1. intermetallic BaPtAu11 (C2/m, no. 12): DFT (r2SCAN) mean Bader charge (Ba) 1.42 e, mean Bader charge (Pt) -0.22 e, mean Bader charge (Au) -0.11 e
2. La5Sn2Ge (Pbam): DFT (r2SCAN) bulk modulus 48 GPa
3. rubidium lanthanum neptunium telluride (Rb2LaNpTe4) (P2/m, no. 10): r2SCAN+rVV10 electron density of states mass 1.2 m_e, effective density of conduction states at 300 K 3.3e+19 per cm³, distance to the next conduction band of its spin 0.01 eV, hole mass 3.1 m_e, hole density of states mass 2.2 m_e, effective density of valence states at 300 K 8.2e+19 per cm³
4. Hf5Fe4Co (P4/mmm): DFT (r2SCAN) resistivity times mean free path along worst axis 32.4 ×10⁻¹⁶ Ω m²
5. yttrium hafnium phosphide (YHf2P3) (Immm, no. 71): DFT (r2SCAN) unscreened plasma energy of free electrons 5.52 eV, least unscreened plasma energy over polarisations 4.98 eV, lowest plasmon 18.60 eV, sunlight absorbed by an opaque piece 47 %, daylight through a 10 nm film 49 %, width of hyperbolic range 0.00 eV
6. HAsO3 (P21/c): r2SCAN+rVV10 shifted to the HSE06 gap onset of direct absorption at 1 per μm 5.90 eV, calculated onset above band gap 0.15 eV, onset of direct absorption at 10 per μm 6.76 eV, direct absorption at 589 nm 0.00 per μm, efficiency of an ideal solar cell 0.5 μm thick by direct absorption 0.0 %
7. Ba7Sb4O (C2/m, no. 12): r2SCAN+rVV10 formation energy -1.5 eV/atom
8. lanthanum yttrium copper silicide (LaYCuSi3) (Fmmm, no. 69): DFT (r2SCAN) volume 20 Å³/atom